Crystal	Symmetry	Theory	Remark	Result
PbSb3(N3)12	P1	r²SCAN+rVV10	-	ΔH<sub>f</sub> 0.57 eV atom⁻¹
tetragonal GaIn<sub>3</sub>Pt<sub>4</sub>Nb<sub>4</sub>	I-42m	r²SCAN+rVV10	-	shear modulus μ 70 GPa; Young's modulus (Y) 186 GPa
orthorhombic MoBiCaLiO<sub>6</sub>	Pna2<sub>1</sub>	HSEsol	-	calculated band gap 4.23 eV
monoclinic ReMoON<sub>3</sub>H<sub>2</sub>	Pm	r²SCAN+rVV10	-	theoretical density 7.77 g/cm3; E<sub>hull</sub> (compound itself excluded from the hull) -38 meV per atom; E<sub>coh</sub> 5.19 eV atom⁻¹
Mn2Ni3Sb4	P42/m	r2SCAN meta-GGA	-	theoretical density 7.31 g/cm3; E<sub>hull</sub> (compound itself excluded from the hull) 169 meV per atom; E<sub>coh</sub> 3.55 eV atom⁻¹; density of states at the Fermi energy 0.48 per eV per atom
hexagonal MoVTiN<sub>3</sub> (11-21) surface	P-62c	r2SCAN meta-GGA	-	surface energy per unit area 3.00 J m⁻²
trigonal Ti<sub>15</sub>CsO<sub>6</sub>N<sub>12</sub>	P-31m	r2SCAN meta-GGA	-	theoretical density 4.71 g/cm3; E<sub>hull</sub> (compound itself excluded from the hull) 9 meV per atom; E<sub>coh</sub> 6.56 eV atom⁻¹; density of states at the Fermi energy 0.41 per eV per atom
hexagonal Al<sub>3</sub>ScC<sub>3</sub>	P6<sub>3</sub>/mmc	DD-RSH-CAM	-	calculated band gap 0.76 eV
triclinic Be<sub>3</sub>ZnCdS<sub>5</sub>	P1	HSE06 hybrid DFT	-	calculated direct gap E<sub>g</sub>^dir 4.41 eV
cubic Laves phase Ni<sub>2</sub>Ca	-	r2SCAN meta-GGA	the magnetic order is undecided	net spin moment 0.13 μ_B/atom
cubic NbLa<sub>7</sub> (111) surface	Fm-3m	DFT-LDA	-	surface energy per unit area 0.70 J m⁻²
orthorhombic Cu<sub>3</sub>SeBr<sub>2</sub> (010) surface	Imm2	r2SCAN meta-GGA	-	work function φ 5.34 eV
tetragonal In<sub>3</sub>Zn<sub>3</sub>As<sub>4</sub>Te<sub>2</sub> (116) surface	P-4m2	RPBE	relaxed again to a volume 9% larger than its try's	RPBE adsorption energy of H -0.89 eV; DFT-RPBE OH adsorption energy -0.25 eV; RPBE ΔΔE_ads (H − OH) -0.63 eV
rhombohedral Mo<sub>2</sub>Ti<sub>3</sub>B<sub>4</sub>C<sub>4</sub>	R-3m	DFT (PBEsol)	-	volume per atom 9.1 Å³ per atom
trigonal TlGa<sub>2</sub>O<sub>6</sub>H<sub>6</sub>F<sub>3</sub>	P-3c1	HSE06+D3	-	net spin moment 0.00 μ_B/atom
hexagonal BeSe	P6<sub>3</sub>mc	r²SCAN+rVV10	-	ΔH<sub>f</sub> -0.94 eV atom⁻¹